formula  symmetry  case  theory  remark  surface energy [J/m²]
B27 TiSi  -  (0 1 0) surface, thickness t = 3.6 Å  LDA  doubtful: it includes the strain energy of another functional's geometry  2.3
Si3C2Ge  C2221  (110) surface, 13.7 Å film  PET-OMAD-S (machine-learned potential)  -  1.5
KLaTi2O6  I-42m, No. 121  (1 0 0) surface, thickness t = 11.1 Å  PBE  -  0.7
Fe2CoNi  P4/mmm, No. 123  (1 1 0) surface, thickness t = 6.1 Å  PET-OMat-S (machine-learned potential)  -  2.1